First-principles data

clean mixed-dimer 2×4 reconstruction of InP(001), reaction H2Se(g) → SeH* + H* (dissociative adsorption; SeH goes to the In atom and H to the P atom) at the two atoms of one dimer (bare In and bare P), 2.77 nm² cell / r2SCAN+rVV10 / TS bond length of the new Se-In bond: 2.84 angstrom / TS bond length of the new H-P bond: 1.89 angstrom / saddle-point distance R(Se···H) of the bond broken in the reaction: 1.67 angstrom / transition-state ν_imag (lower bound): 263 1/cm
gaseous WCl5(py), name: pentachloro(pyridine)tungsten / binary-encounter-Bethe (BEB) theory on G0W0 levels//ωB97X-D3(BJ) (remark: not checked against measurements) / maximum total electron ionization cross section σ_max: 36.0 Å² / electron ionization (EI) cross-section peak energy: 70 eV
B on Si's site with added H near the interface of HfO2 on Si(001), 8.6 Å into the Si from interface 1, the upper (001) face of Si against HfO2 / HISS (remark: one site in one model; not checked against measurements) / E_bind of H (isolated-atom reference, positive = stable against loss of the atom), same charge -1 with and without the atom: 1.00 eV / binding energy relative to an isolated H atom with the Fermi level at the Si valence band maximum (positive = bound): 2.66 eV / energy required to remove H as a free atom with E_F at the center of the Si bandgap: 1.95 eV / binding energy relative to an isolated H atom with the Fermi level at the Si conduction band minimum (positive = bound): 1.25 eV
a-HfO2 with 6.7 surface OH sites per nm², band of the antisymmetric Si-C stretch of CH3 bonded to Si (mixed with the rock of CH3 bonded to Si; 2 modes per cell) at the reacting site after the step O-H* + SiMe3(NMe2) → O-SiMe3* + HNMe2, 1.2 nm² cell / r2SCAN+rVV10 (remark: such values missed their lab check in r2SCAN+rVV10; one small patch, and a learned potential made the glass; the product may have lower forms) / harmonic band position averaged over modes with intensities as weights: 677 1/cm / harmonic frequency of the deuterated isotopologue (D replacing H): 553 1/cm